{"compound": "(2×1) reconstruction of clean Si(001)", "system": "band of the symmetric stretch of H bonded to two Si (one mode per cell) at the reacting site after the step Si2H6(g) → Si2H5* + H* (at the two atoms of one dimer (bare Si and bare Ge)), in-plane cell area of 2.4 nm²", "method": "DFT-PBEsol", "remark": "not checked against measurements; the product may have lower forms; rough, from few k-points", "IR intensity per cell summed over both in-plane directions [km/mol]": 36}
{"compound": "(0001) face of beta-Si3N4 carrying 6.0 NH2 sites and 6.0 NH sites per nm²", "system": "band of the Mo-N stretch of N bonded to Mo and Si (mixed with the twist of NH2 bonded to two Si; one mode per cell) at the reacting site before the step N-MoCl4* + NH3 → N-MoCl3(NH2)* + HCl (earlier: MoCl5 binds at N-H and loses Cl as HCl; one surface proton had also moved), in-plane cell area of 1.5 nm²", "method": "r2SCAN+rVV10", "remark": "not checked against measurements", "infrared intensity per cell for polarization perpendicular to the surface [km/mol]": 160}
{"compound": "hydroxylated m-HfO2(-111) with 2.3 terminal and 2.3 bridging OH groups per nm²", "system": "band of the bend of OH bonded to Hf (3 modes per cell) at the reacting site before the step O-H* + HfI4 → O-HfI3* + HI, in-plane cell area of 1.3 nm²", "method": "DFT-PBEsol", "remark": "not checked against measurements; rough, from few k-points", "IR intensity per cell summed over both in-plane directions [km/mol]": 240}
{"compound": "(101) surface of α-cristobalite SiO2 with 4.9 Q³ silanols/nm²", "system": "band of the bend of NH bonded to Hf and N (mixed with the Hf-N stretch of NH bonded to Hf and N; the lower in wavenumber of 2 such; one mode per cell) at the reacting site after the step O-HfCl3* + N2H4 → O-HfCl2(NHNH2)* + HCl (earlier: HfCl4 binds at O-H and loses Cl as HCl), in-plane cell area of 1.6 nm²", "method": "r2SCAN+rVV10", "remark": "not checked against measurements; the product may have lower forms; less sure, as it couples to atoms that were held", "infrared intensity per cell for polarization perpendicular to the surface [km/mol]": 2.5}
{"compound": "hydrogen-terminated germanium (100)-(2×1) with one hydrogen atom at each end of every dimer", "system": "band of the antisymmetric N-C stretch of CH3 bonded to N (mixed with the skeletal bend at Ge bonded to three Ge and N; rock of CH3 bonded to N; one mode per cell) at the reacting site after the step Ge-H* + SiMe3(NMe2) → Ge-NMe2* + SiHMe3, in-plane cell area of 1.3 nm²", "method": "r2SCAN+rVV10", "remark": "not checked against measurements; this method's intensities are noisy on Si and Ge, and weak ones by twofold or more; the product may have lower forms", "infrared intensity per cell for polarization perpendicular to the surface [km/mol]": 3.0}
{"compound": "surface-hydroxylated α-Al2O3(0001) with bridge-bonded OH at an areal density of 15.3 nm⁻²", "system": "band of the C-H stretch of CH bonded to two C (the higher in wavenumber of 2 such; one mode per cell) at the reacting site after the step O-H* + Hf(MeCp)2Me(OMe) → O-Hf(MeCp)2(OMe)* + CH4, in-plane cell area of 1.4 nm²", "method": "r2SCAN+rVV10", "remark": "not checked against measurements; the product may have lower forms", "infrared intensity per cell for polarization perpendicular to the surface [km/mol]": 1.9}